DFT results

Within r²SCAN+U, Cu6AlTa7O22 [R-3, No. 148] is found to have a computed Eg^dir of 2.18 eV.

BaMn2VO4(AsO4) [I-42d, No. 122] was studied in r²SCAN+U, where its magnetic moment per atom equals 0.00 μB/atom.

scandium monoselenide (ScSe) [P63/mmc, No. 194] was studied in r²SCAN, where its formation energy equals -1.84 eV/atom.

Within PBEsol, Sc3Ge2Se3 [I4/mmm, No. 139] is found to have a bulk modulus of 83 GPa.

LiTlGaSbO6 [R3] was studied in r²SCAN+rVV10, where its atomic volume equals 10.9 Å³ per atom.

Bi2MoO6 [Pca21, No. 29] was studied in HSE06, with r²SCAN's spin-orbit correction, where its computed energy gap of the photodiode's absorbing layer equals 3.20 eV.

LiAgPbTe2 [P3m1, No. 156] was studied in r²SCAN, where its bulk modulus equals 41 GPa.

Within r²SCAN+U, ZnNi9O10 [P-1] is found to have an atomic volume of 9.2 Å³ per atom.

MnFeNi2B4 [Pmm2, No. 25] was studied in r²SCAN, where its atomic volume equals 8.1 Å³ per atom.

cadmium diarsenide (CdAs2) [Aea2, No. 41] (temperature: 300, bands: hse06, carriers: holes, doping: 19) was studied in r²SCAN's bands fitted to HSE06's (with spin-orbit coupling), where its Eg of the adopted band structure in HSE06 with spin-orbit interaction equals 1.52 eV.

Within r²SCAN, KNa2Au2 [P42/mnm] is found to have a r2SCAN electron-phonon resistivity at 300 K in the lowest-resistivity direction of 9.74 uOhm cm, a ratio of the largest to the smallest principal resistivity calculated with r2SCAN of 4.55, a Ziman resistivity ρe-ph at T = 77 K (r²SCAN) of 4.66 uOhm cm, a r2SCAN relative temperature coefficient of the electron-phonon resistivity, d(ln ρ)/dT, at 300 K of 0.339 % per K, a r2SCAN Drude scattering time τ at 300 K of 19.4 fs and a plasma energy ħω_p (r2SCAN) of 3.52 eV.

Within r²SCAN, the (110) Mg2RuO4 surface [Fd-3m, No. 227] is found to have a surface energy σ of 1.24 J/m².

Within r²SCAN+rVV10, ScTiN2 [R-3m, No. 166] is found to have a reflectance difference between polarizations at 633 nm of 6 points.

AlTaN2 [P63/mmc, No. 194] was studied in r²SCAN, where its atomic volume equals 9.4 Å³ per atom.

K2ZnV2O7 [P-421m, No. 113] was studied in r²SCAN+rVV10, where its shear modulus μ equals 21 GPa and its Young's modulus of elasticity equals 53 GPa.

Within HSE06, CsCuPTeSe2 [P21/c, No. 14] is found to have a computed Eg^dir of 2.24 eV and a computed electronic band gap Eg with SOC included of 1.96 eV.